* WMoN2 [Cc], +1% biaxial strain in the (010) plane: MACE-MPA-0 (machine-learned potential) (remark: doubtful) energy relative to the unstrained structure 5.158 meV atom⁻¹, mean in-plane stress (negative in compression) 8.213 GPa
* CuTiZr [I4mm, #107], fixed HfZrCu cell: WC density of states within about 0.2 eV of the Fermi energy 0.671 states/eV per atom, mean carrier speed at the Fermi energy 3.123 10⁵ m/s
* CsF3Pb [I4/mcm, #140]: r2SCAN+D3(BJ) (remark: doubtful: it includes the strain energy of another functional's geometry) ΔE relative to Pm-3m -4.61 meV atom⁻¹
* fluorite-type CoSi2: DFT-r2SCAN (remark: doubtful: it includes the strain energy of another functional's geometry) ΔE relative to Cmce -62.55 meV atom⁻¹
* Nb3Zr2N5 [R-3m]: DFT (LDA) density 8.156 g/cm^3, average nearest-neighbor distance 2.202 Å, lattice constant a 3.134 Å, c 38.15 Å, average of the 6 shortest interatomic distances from the Nb site 2.194 Å
* AuCu9Sn2 [P3m1, #156]: optB88-vdW (remark: doubtful: it includes the strain energy of another functional's geometry) formation energy 0.2 eV per atom
* CoGeMnNi [F-43m, #216]: DFT-PBEsol density of states within about 0.2 eV of the Fermi energy 0.951 states/eV per atom, mean carrier speed at the Fermi energy 2.875 10⁵ m/s, spin polarisation near the Fermi level -44.17 %, largest local magnetic moment (spin contribution) 3.089 μ_B
* In4SbP3 [P-43m]: SevenNet-l3i5 (machine-learned potential) lowest ω_opt(Γ) (< 0 if imaginary) 62.28 1/cm